DFT results

InxGa1−xAs (x = 0.875)/aluminum arsenide heterojunction on a (001) In0.375Al0.625As substrate; HSE06 + SOC; electron barrier from the first layer into the second: 0.767 eV; hole barrier from the first layer into the second: 0.596 eV; theoretical first layer's gap: 0.376 eV; theoretical second layer's gap: 1.74 eV
InxGa1−xAs (x = 0.75)/Al0.4375Ga0.5625As0.5Sb0.5 heterojunction on a (001) In0.25Al0.75As substrate; HSE06 + SOC; electron barrier from the first layer into the second: 1.04 eV; hole barrier from the first layer into the second: -0.165 eV; theoretical first layer's gap: 0.468 eV; theoretical second layer's gap: 1.34 eV
Ge/Si0.9375Sn0.0625 on Si(001); HSE06 + SOC; electron barrier from the first layer into the second: -0.417 eV; hole barrier from the first layer into the second: 0.808 eV; theoretical first layer's gap: 0.455 eV; theoretical second layer's gap: 0.846 eV
InxGa1−xN (x = 0.1875)/AlxGa1−xN (x = 0.875) heterojunction on a (10−10) Al0.1875Ga0.8125N substrate; HSE06 + SOC; electron barrier from the first layer into the second: 1.46 eV; theoretical first layer's gap: 2.55 eV; theoretical second layer's gap: 4.88 eV